Calculated properties

formula, system, theory, remark, shortest bond from adsorbate C to surface Co [Å], longest C-C bond length within the adsorbate [Å], longest Co-N bond length within the adsorbate [Å], longest C-N bond length within the adsorbate [Å]
Co(iPr-dad)2 adsorbed on Co/Si-terminated CoSi(100) precovered with 2.6 CH3 per nm², "1.56 nm² cell, iPr-dad: 1,4-diisopropyl-1,4-diazabutadiene", rev-vdW-DF2, the program warned about an electronic state, 2.16, 1.54, 1.88, 1.47